{"formula": "Cs2AgTlCl6", "sg": "P4/mmm", "xc": "GGA-PBEsol", "ρ [g/cm³]": 4.523, "mean nearest-neighbour distance [Å]": 2.810, "a-axis length [Å]": 5.246, "mean distance d_avg of the 6 nearest atoms from the Tl site [Å]": 2.622}
{"formula": "ordered InAs0.75Sb0.25", "sg": "Cm", "xc": "r2SCAN meta-GGA", "ρ [g/cm³]": 5.551, "mean nearest-neighbour distance [Å]": 2.670, "a-axis length [Å]": 14.44, "b-axis length [Å]": 8.778, "c lattice constant [Å]": 10.48, "β (conventional cell) [deg]": 133.5}
{"formula": "ordered WNbS3.5Se0.5", "sg": "Pm", "xc": "r²SCAN+D3(BJ)", "ρ [g/cm³]": 6.239, "mean nearest-neighbour distance [Å]": 2.427, "a-axis length [Å]": 5.674, "b-axis length [Å]": 3.269, "c lattice constant [Å]": 12.30, "β (conventional cell) [deg]": 90.11}
{"formula": "ordered SnS0.25Se1.25Te0.5", "sg": "P3m1", "xc": "PBE+D3(BJ)", "ρ [g/cm³]": 6.080, "mean nearest-neighbour distance [Å]": 2.760, "a-axis length [Å]": 3.862, "c lattice constant [Å]": 24.46, "mean distance d_avg of the 6 nearest atoms from the Sn site [Å]": 2.779}
{"formula": "CaF2", "sg": "P42/mnm", "experiment": "CaF2 (cubic, Fm-3m): density 3.18 g/cm³ (293 K)", "xc": "GGA-PBEsol", "ρ [g/cm³]": 2.755, "mean nearest-neighbour distance [Å]": 2.242, "a-axis length [Å]": 5.155, "c lattice constant [Å]": 3.541, "shortest distance between calcium and a neighbouring atom [Å]": 2.242}
{"formula": "Cu2NiSnS4", "sg": "I-42m", "xc": "GGA-PBE", "ρ [g/cm³]": 4.631, "mean nearest-neighbour distance [Å]": 2.279, "a-axis length [Å]": 5.381, "c lattice constant [Å]": 10.72, "mean distance d_avg of the 4 nearest atoms from the Ni site [Å]": 2.225}
{"formula": "ordered Zr0.5Ti0.5S2", "sg": "Cmmm", "xc": "GGA-PBE", "ρ [g/cm³]": 3.418, "mean nearest-neighbour distance [Å]": 2.458, "a-axis length [Å]": 8.494, "b-axis length [Å]": 8.551, "c lattice constant [Å]": 3.576, "mean distance d_avg of the 3 nearest atoms from the S site [Å]": 2.497}
{"formula": "GeO", "sg": "P4/nmm", "xc": "rev-vdW-DF2", "ρ [g/cm³]": 5.160, "mean nearest-neighbour distance [Å]": 2.081, "a-axis length [Å]": 3.604, "c lattice constant [Å]": 4.391, "mean distance d_avg of the 4 nearest atoms from the Ge site [Å]": 2.081}
{"formula": "WRu", "sg": "P4/mmm", "xc": "GGA-PBEsol", "ρ [g/cm³]": 16.27, "mean nearest-neighbour distance [Å]": 2.726, "a-axis length [Å]": 2.769, "c lattice constant [Å]": 3.792, "mean distance d_avg of the 8 nearest atoms from the Ru site [Å]": 2.726}
{"formula": "TiV2", "sg": "Fd-3m", "xc": "r2SCAN meta-GGA", "ρ [g/cm³]": 5.574, "mean nearest-neighbour distance [Å]": 2.652, "a-axis length [Å]": 7.093, "mean distance d_avg of the 16 nearest atoms from the Ti site [Å]": 2.973}
{"formula": "ZrAl2Ge", "sg": "Pmm2", "xc": "GGA-PBE", "ρ [g/cm³]": 4.974, "mean nearest-neighbour distance [Å]": 2.825, "a-axis length [Å]": 2.977, "b-axis length [Å]": 5.012, "c lattice constant [Å]": 4.874, "mean distance d_avg of the 12 nearest atoms from the Ge site [Å]": 2.951}
{"formula": "CdGeO2", "sg": "P4/nmm", "xc": "r²SCAN+rVV10", "ρ [g/cm³]": 6.309, "mean nearest-neighbour distance [Å]": 2.166, "a-axis length [Å]": 3.905, "c lattice constant [Å]": 7.495, "mean distance d_avg of the 4 nearest atoms from the Ge site [Å]": 2.158}
{"formula": "Au2Na", "sg": "Fd-3m", "case": "+0.75% [110] uniaxial strain", "xc": "GGA-PBE", "ρ [g/cm³]": 11.05, "mean nearest-neighbour distance [Å]": 2.962, "shortest center-to-vertex distance in the Na coordination polyhedron [Å]": 3.278, "longest Na–X distance (X = first-shell neighbor) [Å]": 3.448, "average lateral strain [%]": -0.230}
{"formula": "ZrVN2", "sg": "P4/mmm", "xc": "GGA-PBE", "remark": "not the ground state", "ρ [g/cm³]": 6.536, "mean nearest-neighbour distance [Å]": 2.210, "a-axis length [Å]": 3.126, "c lattice constant [Å]": 4.424, "mean distance d_avg of the 6 nearest atoms from the V site [Å]": 2.211}
{"formula": "B2 CoAl", "sg": "Pm-3m", "experiment": "density 6.14 g/cm³ (B2, from lattice parameters), a = 2.857 Å (CsCl type)", "xc": "GGA-PBE", "ρ [g/cm³]": 6.155, "mean nearest-neighbour distance [Å]": 2.469, "a-axis length [Å]": 2.851, "mean distance d_avg of the 8 nearest atoms from the Al site [Å]": 2.469}
{"formula": "ordered In0.5Ga0.5S", "sg": "I222", "xc": "r2SCAN meta-GGA", "ρ [g/cm³]": 4.400, "mean nearest-neighbour distance [Å]": 2.540, "a-axis length [Å]": 6.321, "b-axis length [Å]": 7.675, "c lattice constant [Å]": 7.738, "mean distance d_avg of the 2 nearest atoms from the S site [Å]": 2.394}
{"formula": "Ta2NbRu3", "sg": "P4/mmm", "xc": "GGA-PBEsol", "ρ [g/cm³]": 13.46, "mean nearest-neighbour distance [Å]": 2.685, "a-axis length [Å]": 3.043, "c lattice constant [Å]": 10.10, "mean distance d_avg of the 8 nearest atoms from the Ta site [Å]": 2.682}
{"formula": "bcc Sn", "sg": "Im-3m", "experiment": "Sn (A5, I41/amd): density 7.3 g/cm³ (298 K)", "xc": "GGA-PBE", "ρ [g/cm³]": 7.133, "mean nearest-neighbour distance [Å]": 3.299, "a-axis length [Å]": 3.809, "shortest distance between tin and a neighbouring atom [Å]": 3.299}
{"formula": "Bi2TeO6", "sg": "Cmce", "xc": "GGA-PBEsol", "ρ [g/cm³]": 8.830, "mean nearest-neighbour distance [Å]": 2.073, "a-axis length [Å]": 5.388, "b-axis length [Å]": 16.57, "c lattice constant [Å]": 5.406, "mean distance d_avg of the 6 nearest atoms from the Te site [Å]": 1.946}
{"formula": "MgCo2O4", "sg": "Fd-3m", "case": "started as Fd-3m", "experiment": "a = 8.123 Å (spinel)", "xc": "GGA-PBE", "ρ [g/cm³]": 5.031, "mean nearest-neighbour distance [Å]": 1.936, "a-axis length [Å]": 8.165, "shortest distance between cobalt and a neighbouring atom [Å]": 1.930}
{"formula": "BaTlSiH", "sg": "P3m1", "xc": "GGA-PBEsol", "ρ [g/cm³]": 6.649, "mean nearest-neighbour distance [Å]": 2.369, "a-axis length [Å]": 4.516, "c lattice constant [Å]": 5.244}
{"formula": "SnPbSSe", "sg": "R3m", "xc": "r2SCAN meta-GGA", "ρ [g/cm³]": 6.725, "mean nearest-neighbour distance [Å]": 2.965, "a-axis length [Å]": 4.240, "c lattice constant [Å]": 20.79, "mean distance d_avg of the 6 nearest atoms from the Pb site [Å]": 3.034}
{"formula": "cubic ZnIn2S4", "sg": "Fd-3m", "experiment": "density 4.74 g/cm³ (spinel, prepared at 40 kbar and 670 K, quenched), a = 10.59 Å (spinel, prepared at 40 kbar and 670 K, quenched)", "xc": "GGA-PBEsol", "ρ [g/cm³]": 4.744, "mean nearest-neighbour distance [Å]": 2.431, "a-axis length [Å]": 10.58, "mean distance d_avg of the 4 nearest atoms from the Zn site [Å]": 2.362}
{"formula": "CuZr", "sg": "Pm-3m", "case": "+1.6% uniaxial strain along [110]", "experiment": "unstrained CuZr (amorphous, metallic glass): density 7.33 g/cm³", "xc": "GGA-PBEsol", "ρ [g/cm³]": 7.660, "mean nearest-neighbour distance [Å]": 2.782, "shortest center-to-vertex distance in the Zr coordination polyhedron [Å]": 2.782, "longest Zr–X distance (X = first-shell neighbor) [Å]": 2.805}
{"formula": "simple cubic Ge", "sg": "Pm-3m", "experiment": "Ge (Fd-3m): density 5.36 g/cm³ (298 K)", "xc": "GGA-PBEsol", "ρ [g/cm³]": 6.339, "mean nearest-neighbour distance [Å]": 2.670, "a-axis length [Å]": 2.670, "mean distance d_avg of the 6 nearest atoms from the Ge site [Å]": 2.670}
{"formula": "NaLaPb2O6", "sg": "P4/mmm", "xc": "GGA-PBEsol", "ρ [g/cm³]": 7.479, "mean nearest-neighbour distance [Å]": 2.274, "a-axis length [Å]": 4.159, "c lattice constant [Å]": 8.631, "mean distance d_avg of the 6 nearest atoms from the Pb site [Å]": 2.139}
{"formula": "SnCdS2", "sg": "R-3m", "xc": "GGA-PBEsol", "ρ [g/cm³]": 5.624, "mean nearest-neighbour distance [Å]": 2.763, "a-axis length [Å]": 3.975, "c lattice constant [Å]": 19.11, "mean distance d_avg of the 6 nearest atoms from the Sn site [Å]": 2.859}
{"formula": "Pb2TiSiO6", "sg": "P4/mmm", "xc": "GGA-PBEsol", "ρ [g/cm³]": 8.716, "mean nearest-neighbour distance [Å]": 2.014, "a-axis length [Å]": 3.857, "c lattice constant [Å]": 7.511, "mean distance d_avg of the 6 nearest atoms from the Si site [Å]": 1.866}
{"formula": "NaCl-type SnSe", "experiment": "a = 6.02 Å (halite, 298 K); SnSe (Pnma): density 6.18 g/cm³ (theoretical (fully dense) density)", "xc": "GGA-PBEsol", "ρ [g/cm³]": 6.260, "mean nearest-neighbour distance [Å]": 2.971, "a-axis length [Å]": 5.942, "mean distance d_avg of the 6 nearest atoms from the Sn site [Å]": 2.971}
{"formula": "luzonite-type In0.75Ga0.25As", "sg": "P-43m", "xc": "GGA-PBEsol", "ρ [g/cm³]": 5.527, "mean nearest-neighbour distance [Å]": 2.540, "a-axis length [Å]": 5.986, "mean distance d_avg of the 4 nearest atoms from the As site [Å]": 2.593}
{"formula": "Hf3CrC2N2", "sg": "P4mm", "xc": "GGA-PBE", "ρ [g/cm³]": 11.42, "mean nearest-neighbour distance [Å]": 2.168, "a-axis length [Å]": 3.218, "c lattice constant [Å]": 8.975, "mean distance d_avg of the 6 nearest atoms from the Cr site [Å]": 2.234}
{"formula": "BaSrPb2O6", "sg": "P4/mmm", "xc": "GGA-PBEsol", "ρ [g/cm³]": 7.910, "mean nearest-neighbour distance [Å]": 2.297, "a-axis length [Å]": 4.258, "c lattice constant [Å]": 8.514, "mean distance d_avg of the 6 nearest atoms from the Pb site [Å]": 2.129}